First-principles data

Formula	Symmetry	Method	Magnetic moment [μB/atom]
Y$_{6}$(NH$_{2}$)$_{2}$As$_{5}$	C2/m	r²SCAN+D4	0.00
CaPbV$_{2}$O$_{8}$	Cc	r²SCAN+U	0.00
OsSi2	C2/m	r²SCAN	0.00
NaBiTe$_{2}$	R$\bar{3}$m	r²SCAN	0.00